Computed values

Ba2 In3 Pt1 in Cm | r2SCAN meta-GGA | shear modulus: 16 GPa | Young's modulus: 41 GPa